DFT results

Bi<sub>5</sub>As<sub>4</sub>Te (Immm)
functional: r2SCAN
average DOS within approximately ±0.2 eV of the Fermi level: 0.358 states/eV per atom

CuGePS (R3m), strained +4.5% in shear between [0001] and [1-100]
functional: LDA
average DOS within approximately ±0.2 eV of the Fermi level: 0.084 states/eV per atom

Ni3CuAl2 (P3m1), +2.4% biaxial strain in the (11-20) plane, other dimensions held
functional: r2SCAN
average DOS within approximately ±0.2 eV of the Fermi level: 0.726 states/eV per atom
average in-plane stress (σ<sub>xx</sub> + σ<sub>yy</sub>)/2 (tensile > 0): 8.308 GPa

NbMnRuGa (F-43m), -4.5% biaxial strain in (001), no Poisson relaxation
functional: r2SCAN+rVV10
average DOS within approximately ±0.2 eV of the Fermi level: 0.707 states/eV per atom
mean carrier speed at the Fermi energy: 2.249 10⁵ m/s
electron spin polarization in an energy window around E<sub>F</sub>: -92.87 %
maximum site-projected spin moment: 1.129 Bohr magnetons
ΔE vs. the undeformed cell: 96.85 meV per atom
average in-plane stress (σ<sub>xx</sub> + σ<sub>yy</sub>)/2 (tensile > 0): -27.48 GPa

Ta5Nb (P-3m1)
functional: WC
average DOS within approximately ±0.2 eV of the Fermi level: 1.303 states/eV per atom

NdNi₄Cu (Cmmm)
functional: PBEsol
average DOS within approximately ±0.2 eV of the Fermi level: 2.059 states/eV per atom
electron spin polarization in an energy window around E<sub>F</sub>: 71.51 %
maximum site-projected spin moment: 2.911 Bohr magnetons

SrPtCuGa<sub>2</sub> (P4/nmm), biaxially strained by +1.5% in the (001) plane
functional: r2SCAN
remark: doubtful
average DOS within approximately ±0.2 eV of the Fermi level: 0.448 states/eV per atom

V<sub>2</sub>W<sub>2</sub>Mo<sub>3</sub> (C2/m)
functional: AM05
average DOS within approximately ±0.2 eV of the Fermi level: 0.507 states/eV per atom